DFT results

According to r²SCAN, La4SiO2 (Cmcm, no. 63) has a shear modulus of 41.8 GPa, a Young's modulus of 107 GPa, a Poisson ratio of 0.28, a density of 6.43 g/cm³, a hydrostatic bulk modulus of 80.6 GPa and a universal anisotropy index of 0.09. According to r²SCAN, Ag2O3 (Fdd2, no. 43) has a shear modulus of 38.8 GPa, a Young's modulus of 102 GPa, a Poisson ratio of 0.32, a density of 7.00 g/cm³, a hydrostatic bulk modulus of 84.1 GPa and a universal anisotropy index of 1.9. Experimentally, it has a density of 7.084 g/cm³. At the r²SCAN level, Sc3PdAg2 (P4/mmm) shows a shear modulus of 33.2 GPa, a Young's modulus of 89.5 GPa, a Poisson ratio of 0.35, a density of 6.58 g/cm³, a hydrostatic bulk modulus of 98.2 GPa and a universal anisotropy index of 0.38. At the r²SCAN level, VMo2 (I4/mmm, no. 139) shows a shear modulus of 103 GPa, a Young's modulus of 271 GPa, a Poisson ratio of 0.32, a density of 9.11 g/cm³, a hydrostatic bulk modulus of 249 GPa and a universal anisotropy index of 0.52.